Simulation summary

BaCo$_{2}$Ga$_{2}$ (I4/mmm, #139) by PET-OMat-S (machine-learned potential) => compression modulus 45 GPa
Zn$_{5}$MnPt$_{6}$ (Immm, #71) by SevenNet-0 (machine-learned potential) (remark: not the ground state) => compression modulus 173 GPa
HgCu7 (Fm-3m) by MACE-MPA-0 (machine-learned potential) => compression modulus 119 GPa
PtCo$_{3}$ (Imm2, #44) by GGA-PBEsol => compression modulus 247 GPa
Sr$_{4}$N$_{2}$FI (R-3m, #166) by PET-MAD-S 1.6 (machine-learned potential) => compression modulus 48 GPa
ScSe$_{4}$ (P4/mcc, #124) by MACE-MPA-0 (machine-learned potential) => compression modulus 30 GPa
NdSb2O4Cl (P4/mmm) by MACE-MPA-0 (machine-learned potential) => compression modulus 77 GPa
Al$_{5}$Sn$_{2}$ (C2/m, #12) by PET-OMAD-S (machine-learned potential) => compression modulus 55 GPa